DFT results

* MgHg2Be3S6 (Cm): HSE06 calculated band gap 2.6 eV
* PbGeSeTe (R3m), in the PbSnSeTe lattice: revPBE0 calculated band gap 1.7 eV
* CaMg2NAs (P4/mmm), on the lattice of CaMg2NSb: N12-SX calculated band gap 0.5 eV
* ScInSe2 (P6_3/mmc), -1% biaxial strain parallel to (0001): r²SCAN+rVV10 calculated band gap 0.3 eV
* CrVO4-type AlPO4: HSE06 calculated band gap 7.2 eV [experimental value: AlPO4 (phase not stated): optical gap = 8.1 eV]
* Al2CO (R-3m): WC calculated band gap 0.7 eV
* Fr2RbBiF6 (Fm-3m): LAK calculated band gap 4.9 eV
* CdZn2SeTe2 (P3m1): HSE12s calculated band gap 1.1 eV